1. RbSiH3 (R3m): r2SCAN magnetic moment 0.00 μB per atom
2. Li3NbO4 (C2): PBE0 magnetic moment 0.00 μB per atom